crystal; symmetry; theory; remark; formation enthalpy [eV atom⁻¹]
Ga6AlAsSb6; Imm2; PET-OMAD-S (machine-learned potential); -; -0.15
rhombohedral In2LaKBr6; R3; DFT-PBEsol; -; -1.50
orthorhombic Zn2AsN3; Cmc21; DFT-r2SCAN; -; -0.10
orthorhombic NdSF; Cmme; N12; doubtful: it includes the strain energy of another functional's geometry; -2.94
cubic PdNbTi2; Fm-3m; DFT-r2SCAN; -; -0.26
tetragonal Rh5Ag2; I4/mmm; DFT-r2SCAN; -; 0.09
K2SnWO6; Fm-3m; DFT-HSE06; -; -1.98
tetragonal VYO4; P4/nbm; TM; -; -3.04
hexagonal Ga3ZnTi3Ge2; P-62m; DFT (LDA); doubtful: it includes the strain energy of another functional's geometry; -0.31
rhombohedral ZnPb4S5; R-3m; DFT-PBEsol; -; -0.52
hexagonal AlRbSi; P63/mmc; DFT-PBEsol; -; 0.01
PtPd2In; P4/mmm; vdW-DF3-opt2; -; -0.41
cubic Rb4HCl3; Pm-3m; DFT-r2SCAN; -; -1.71
orthorhombic AlIrRuTa; Pmmm; rMS-RPBEl; -; -0.65
LuZn2SbSO5; P1; MACE-MPA-0+D3(BJ) (machine-learned potential); -; -1.96
cubic IrAsSe; P213; PET-OMat-S (machine-learned potential); -; -0.50
rhombohedral ZrTeH2; R3m; DFT-r2SCAN; -; -0.69
cubic ordered InSb0.75P0.25; P-43m; DFT-r2SCAN; -; -0.24
WPt2Ni2; C2/m; DFT-r2SCAN; -; -0.21
rhombohedral Cu3CoMg2; R-3m; r2SCAN-L; -; 0.00
PbCd3Se4; I-42m; SevenNet-0+D3(BJ) (machine-learned potential); -; -0.51
La2Pd2SnAs; P-6m2; DFT-HSE06; doubtful: it includes the strain energy of another functional's geometry; -1.25
tetragonal Ni2NbSi2; P4/mbm; DFT-PBEsol; -; -0.56
rhombohedral SiCl3; R-3; RPA@r2SCAN; -; -1.31